gas-phase dissociative ionization e⁻ + SiMe2F(NHSiMe3) → SiMe2F⁺ + NHSiMe3 + 2 e⁻
functional: ωB97M-V//ωB97X-D3(BJ)
remark: not checked against measurements
thermochemical threshold Eth(0 K): 11.82 eV

amorphous Ga2O3, O atom (neighbours Ga at 1.86 Å (which has 4 O), Ga at 1.93 Å (3 O), Ga at 1.96 Å (6 O); 3.17 Å from the defect) at interstitial H (charge 0; as a hydroxyl; nearest metals Ga at 2.4 Å, Ga at 2.6 Å, Ga at 2.6 Å, Ga at 3.2 Å and Ga at 3.2 Å)
functional: LAK on r2SCAN geometries
remark: a learned potential made the glass; this form is never the stable one in HSE06
s-orbital spin population in the atom's PAW sphere: 0.013 electrons
np↑ − np↓ within the atomic PAW sphere: 0.055 electrons

polar orthorhombic HfO2 (space group 29) with cation-site La at 6.25% and compensating O vacancies on 1.56% of the O sublattice, (001) film, in-plane biaxial strain -2%, a single quasi-random Hf30La2O63 configuration
functional: r2SCAN+rVV10
effective coordination number of lanthanum: 6.4
average bond length of La: 2.375 Å
effective coordination number of hafnium: 6.7
average bond length of Hf: 2.115 Å
effective coordination number of oxygen: 3.3
average bond length of O: 2.118 Å

Si(100)-(2×1), with one H on each dimer atom, tetrakis(dimethylamido)hafnium adsorbed on a full inhibitor layer of butylphosphonic acid (bound by BuPO3H2 + H* → PC4H10O3* + H2; 5.1 per nm²), less one molecule per cell,, 1.18 nm² cell, gas at 10 Pa
functional: transition-state theory on rev-vdW-DF2//r2SCAN+rVV10
remark: not checked against measurements; with estimated vibrations
log10(equilibrium coverage) of the molecularly adsorbed species at 250 °C, as a fraction of sites and with reactions neglected: -10.2